Benchmark for alpha-ThSi2-type LaSi2

Debye temperature
- lab: 425 K (ThSi2 type, polycrystal, resistivity, Bloch-Grüneisen fit, 1.2-300 K)
- lab: 252 K (ThSi2 type, polycrystal, calorimetric)
- calculated, GGA-PBEsol: 332.8 K
- calculated, r²SCAN: 346 K

Thermal expansion at 300 K
- lab: 7.8 10⁻⁶/K (293 to 843 K)
- calculated, PET-MAD, quasi-harmonic to first order (on a structure that the potential relaxed and DFT didn't), by a learned potential: 16 10⁻⁶/K

Formation energy
- lab: -44.4 kcal/mol, or -0.642 eV/atom (formation enthalpy, 298 K)
- calculated, GGA-PBEsol: -0.727 eV/atom
- calculated, LDA: -0.717 eV/atom
- calculated, optB86b-vdW: -0.683 eV/atom
- calculated, SCAN: -0.668 eV/atom
- calculated, GGA-PBE: -0.665 eV/atom
- calculated, PET-OMAD-S (machine-learned potential): -0.625 eV/atom
- calculated, r²SCAN: -0.705 eV/atom
- calculated, TM: -0.793 eV/atom
- calculated, PBE0: -0.706 eV/atom
- calculated, revPBE: -0.647 eV/atom
- calculated, HSE: -0.709 eV/atom
- calculated, AM05: -0.739 eV/atom
- calculated, vdW-DF-cx: -0.718 eV/atom
- calculated, revPBE+D3: -0.759 eV/atom